| Compound | Symmetry | Method | D_calc [g/cm3] | E_coh per atom [eV/atom] |
|---|---|---|---|---|
| K3VSe4 | I-43m | r2SCAN | 3.21 | 3.39 |